AsGa4PSb2 [Cm, no. 8] ((001) biaxial strain, ε∥ = +1.6%, ε⊥ = 0) was studied in SevenNet-0 (machine-learned potential), where its E(ε) − E(0) equals 4.223 meV/atom and its mean in-plane stress (negative in compression) equals 1.577 GPa.

Tl2As2SnS6 [P-3] (+1.5% uniaxial strain along [0001], other dimensions held) was studied in MACE-MPA-0 (machine-learned potential), where its E(ε) − E(0) equals 0.660 meV/atom and its uniaxial stress (tension positive) equals 0.498 GPa.

2H-SiC [P63mc] (+3% biaxial strain in the (0001) plane, other dimensions held) was studied in EDIP (force field), where its E(ε) − E(0) equals 32.47 meV/atom and its mean in-plane stress (negative in compression) equals 16.12 GPa.

MgZn2O3 [P3m1] (-1% biaxial strain in the (0001) plane) was studied in DFT (PBEsol), where its E(ε) − E(0) equals 1.572 meV/atom and its mean in-plane stress (negative in compression) equals -2.123 GPa.

S7SeZn8 [P3m1, no. 156] ((0001) biaxial strain, ε∥ = +1.5%, ε⊥ = 0) was studied in DFT (PBE), where its E(ε) − E(0) equals 3.895 meV/atom and its mean in-plane stress (negative in compression) equals 2.329 GPa.

A sheet of Zn2NBr (+2% biaxial strain in its plane) was studied in DFT (PBE), where its E(ε) − E(0) equals 7.440 meV/atom and its mean in-plane stress (σxx + σyy)/2 (negative in compression) equals 2.131 N/m.

Within GFN1-xTB (tight binding), GeSi5 [C2/m, no. 12] (under biaxial strain of +2.4% in the (100) plane) is found to have an E(ε) − E(0) of 10.84 meV/atom and a mean in-plane stress (negative in compression) of 3.119 GPa.

D022 Al3Nb (strained +0.75% in shear between [110] and [001]) was studied in PET-OMat-S (machine-learned potential), where its E(ε) − E(0) equals 0.286 meV/atom and its shear component of the stress tensor equals 0.748 GPa.